Computed values

We ran BLYP on Ti3Mn2Pd in P4/mmm and found that its E_f is -0.46 eV per atom.

When AuRhSe2 in R-3m is calculated with DFT-HSE06, the E_f is -0.50 eV per atom.

We ran DFT (LDA) on B2NP in P-4m2 and found that its E_f is -0.57 eV per atom.

We ran AM05 on TiCo2P2 (titanium cobalt phosphide) in P-3m1 and found that its E_f is -0.93 eV per atom.

When Na2HOBr in P21/m is calculated with DFT (LDA), the E_f is -1.82 eV per atom.

When Ba2LaPt3Sn3 in R32 is calculated with LAK, the E_f is -0.90 eV per atom.

When Be5NbO6 (beryllium niobium oxide) in C2/m is calculated with MS-PBEl, the E_f is -1.78 eV per atom.

When stannite Cu2HgSnSe4 in I-42m is calculated with AM05, the E_f is -0.22 eV per atom.

We ran DFT-HSE06 on TaHfSi (tantalum hafnium silicide) in Fmmm and found that its E_f is -0.73 eV per atom.

We ran PET-OMat-S (machine-learned potential) on CaNb2Pt2 intermetallic in I4/mmm and found that its E_f is -0.39 eV per atom.

When Hf2N2Te in P63/mmc is calculated with DFT-HSE06 (remark: doubtful: it includes the strain energy of another functional's geometry), the E_f is -1.55 eV per atom.

We ran optB88-vdW on CaMg3Te4 in Pm-3m and found that its E_f is -1.12 eV per atom.

When KMg4Sb3 (potassium magnesium antimonide) in R-3m is calculated with DFT-r2SCAN, the E_f is -0.60 eV per atom.

When Rh2Cu3 in I4/mmm is calculated with DFT (LDA) (remark: doubtful: it includes the strain energy of another functional's geometry), the E_f is 0.14 eV per atom.

We ran DFT-r2SCAN on RbMgBiBr6 (rubidium magnesium bismuth bromide) in P312 and found that its E_f is -1.52 eV per atom.

When Na2LiPSe4 in I-4 is calculated with PET-OMat-S (machine-learned potential), the E_f is -0.76 eV per atom.

We ran optB86b-vdW on MgAgInSn intermetallic in P3m1 and found that its E_f is -0.03 eV per atom.

We ran PET-OMAD-S+D3(BJ) (machine-learned potential) on GaBP2 in R3m and found that its E_f is -0.17 eV per atom.

We ran PET-OMAD-S (machine-learned potential) on Pb2GeSn in P-4m2 and found that its E_f is 0.22 eV per atom.

When PbGe3Si8 in P3m1 is calculated with DFT (LDA), the E_f is 0.11 eV per atom.

We ran MACE-MPA-0 (machine-learned potential) on GaGeSb in R-3m and found that its E_f is -0.03 eV per atom.

We ran rSCAN on NaBeSb (sodium beryllium antimonide) in P-6m2 (remark: doubtful: it includes the strain energy of another functional's geometry) and found that its E_f is -0.28 eV per atom.

We ran DFT-PBEsol on K2AgF3 (potassium silver fluoride) in Immm and found that its E_f is -2.08 eV per atom.

We ran PET-MAD-S 1.6 (machine-learned potential) on AuCu2Al in Pmmm and found that its E_f is -0.17 eV per atom.